MACE-MPA-0 (machine-learned potential) run on CeSn (I41/amd, no. 141) (remark: without LO-TO splitting) finished: highest phonon wavenumber at q = 0 (without LO–TO splitting) = 135 cm⁻¹
HSE06 run on cubic Laves phase ZrCo2 (remark: without LO-TO splitting) finished: highest phonon wavenumber at q = 0 (without LO–TO splitting) = 315 cm⁻¹
PET-OMat-S (machine-learned potential) run on Lu3RhO (R-3c, no. 167) (remark: without LO-TO splitting) finished: highest phonon wavenumber at q = 0 (without LO–TO splitting) = 348 cm⁻¹
r2SCAN+D3(BJ) run on C2H6Br2SSe (P21/c, no. 14), under 1.5 GPa pressure (remark: without LO-TO splitting) finished: highest phonon wavenumber at q = 0 (without LO–TO splitting) = 3191 cm⁻¹